Computed values

r2SCAN predicts that beryllium in place of an nickel atom in amorphous Ni55W45 (site average) (remark: this method missed its lab check; a learned potential made the glass; only 2 sites gave a value; sites were chosen for an easy hop of the host's atom) has an activation energy of the vacancy hop relative to Ni's own (barrier difference less binding) of 0.04 eV. r2SCAN predicts that gold in place of an nickel atom in amorphous Ni60Nb40 (site average) (remark: this method missed its lab check; a learned potential made the glass; only 2 sites gave a value; sites were chosen for an easy hop of the host's atom) has an activation energy of the vacancy hop relative to Ni's own (barrier difference less binding) of -0.41 eV.